crystal	case	functional	remark	result
Se-site-doped 2H-WSe<sub>2</sub> (P63/mmc) with an atomic ratio P/(Se + P) of 1% (3.2×10²⁰ cm⁻³)	neutral dopants periodically arranged in the layered bulk, cell fixed to the undoped r2SCAN+rVV10 one, spin-orbit interaction omitted	r2SCAN on r2SCAN+rVV10 geometries	not checked against measurements; the sampled k-points may miss some valleys	Fermi level below the valence band edge (undoped host with as many holes in jellium) 0.199 eV
GaAlAs2 (P-4m2) with Si on 3.12% of the As sites (6.8×10²⁰ cm⁻³)	ordered alloy, periodic array of neutral dopants, at the undoped r2SCAN lattice, no spin-orbit coupling	HSE06 on r2SCAN geometries	not checked against measurements	Fermi level below the valence band edge (undoped host with as many holes in rigid bands) 0.188 eV; density of states at the Fermi level (undoped host with as many holes in rigid bands) 5.7e+21 per eV per cm³
AlSb (F-43m) with Si replacing 1.56% of the Sb atoms (2.7×10²⁰ cm⁻³)	periodic dopant array, charge state q = 0, cell fixed to the undoped r2SCAN+rVV10 lattice, no SOC	TASK on r2SCAN geometries	not checked against measurements	Fermi level below the valence band edge 0.113 eV; Fermi level below the conduction band edge 2.170 eV
AlP (F-43m) with Mg replacing 1.56% of the Al atoms (3.8×10²⁰ cm⁻³)	neutral dopants on a regular lattice, r2SCAN cell of the dopant-free crystal, SOC off	TASK on r2SCAN geometries	not checked against measurements	Fermi level below the valence band edge 0.072 eV; Fermi level below the conduction band edge 2.520 eV
InSb (F-43m) with Be replacing 3.12% of the In atoms (4.5×10²⁰ cm⁻³)	periodic dopant array, charge state q = 0, cell fixed to the undoped r2SCAN+rVV10 lattice, no SOC	HSE06 on r2SCAN geometries	not checked against measurements	Fermi level below the valence band edge 0.200 eV; Fermi level below the conduction band edge 0.528 eV
W-site-doped 2H-WSe<sub>2</sub> (P63/mmc) with an atomic ratio Zr/(W + Zr) of 4.17% (6.7×10²⁰ cm⁻³)	neutral dopants periodically arranged in the layered bulk, cell fixed to the undoped r2SCAN+rVV10 one, spin-orbit interaction omitted	r2SCAN on r2SCAN+rVV10 geometries	not checked against measurements	Fermi level below the valence band edge (undoped host with as many holes in rigid bands) 0.391 eV; density of states at the Fermi level (undoped host with as many holes in rigid bands) 8.7e+21 per eV per cm³
GaSb (F-43m) with Cd on 6.25% of the Ga sites (1.1×10²¹ cm⁻³)	periodic array of neutral dopants, at the undoped r2SCAN+rVV10 lattice, no spin-orbit coupling	HSE06 on r2SCAN geometries	not checked against measurements	Fermi level below the valence band edge (undoped host with as many holes in rigid bands) 0.386 eV; density of states at the Fermi level (undoped host with as many holes in rigid bands) 4.7e+21 per eV per cm³